Calculated properties

Sc7W3O20 in P2_12_12 by r2SCAN+U => decomposition energy (negative if stable) 37 meV/atom
Cs4NaSnWO3F9 in P2_1/m by r²SCAN => decomposition energy (negative if stable) 6 meV/atom
AlSi29C29N in Cm by r²SCAN => decomposition energy (negative if stable) 20 meV/atom, cohesive energy 6.40 eV atom⁻¹
W4Sb(N2)(N3)23 in P1 by HSE06+D3 => decomposition energy (negative if stable) 779 meV/atom
NaAlSnP2 in R3m by r2SCAN+rVV10 => decomposition energy (negative if stable) 18 meV/atom
MnCrHfO7 in P-3 by r2SCAN+U+rVV10 => decomposition energy (negative if stable) 48 meV/atom
NaNbO3 in Cc by r²SCAN => decomposition energy (negative if stable) 56 meV/atom
Tl2Ti4O9 in P-1 by r2SCAN+rVV10 => decomposition energy (negative if stable) 2 meV/atom
Ni2Au3Zn2Ga in P4/mmm by r²SCAN => decomposition energy (negative if stable) 35 meV/atom, total density of states (TDOS) at E_F 0.36 per eV per atom
Cs2RbYH5F in I4mm by r²SCAN => decomposition energy (negative if stable) 48 meV/atom
Ag20Bi3RuF32 in I-4 by r²SCAN (remark: with spin-orbit coupling) => decomposition energy (negative if stable) 31 meV/atom
Hf2Ta4Rh5Ir2Sb7 in P1 by r²SCAN => decomposition energy (negative if stable) 17 meV/atom, cohesive energy 5.88 eV atom⁻¹
Tl15Sr16AuBr32Cl16 in P1 by r2SCAN+rVV10 (remark: with spin-orbit coupling) => decomposition energy (negative if stable) 72 meV/atom
Ta3Au2C2 in R-3m by r²SCAN => decomposition energy (negative if stable) 19 meV/atom, total density of states (TDOS) at E_F 0.52 per eV per atom
TlNbO3 in P4mm by r²SCAN => decomposition energy (negative if stable) 38 meV/atom
RbIr4GaAl2Ge in P4/nmm by r2SCAN+rVV10 => decomposition energy (negative if stable) 27 meV/atom, total density of states (TDOS) at E_F 0.24 per eV per atom
KMoO3 in Pm-3m by r²SCAN => decomposition energy (negative if stable) -1 meV/atom, total density of states (TDOS) at E_F 0.21 per eV per atom
Sc5Zr7Ni8Cu4Sn12 in Cm by r²SCAN => decomposition energy (negative if stable) 12 meV/atom, total density of states (TDOS) at E_F 0.21 per eV per atom
HfZr2WC4 in P6_3/mmc by r²SCAN => decomposition energy (negative if stable) 17 meV/atom, total density of states (TDOS) at E_F 0.06 per eV per atom
Sn2GeO6 in Pbcn by r²SCAN => decomposition energy (negative if stable) 49 meV/atom, cohesive energy 4.85 eV atom⁻¹
Hf4Nb2Pt6In4SnSb in C2 by r²SCAN => decomposition energy (negative if stable) 24 meV/atom, total density of states (TDOS) at E_F 0.70 per eV per atom
ZnI2 in P1 by r2SCAN+rVV10 => decomposition energy (negative if stable) 31 meV/atom
BaCaLuHO3 in Pnma by r²SCAN => decomposition energy (negative if stable) 57 meV/atom
Cs3C14 in C2/m by r2SCAN+rVV10 => decomposition energy (negative if stable) 37 meV/atom, total density of states (TDOS) at E_F 0.24 per eV per atom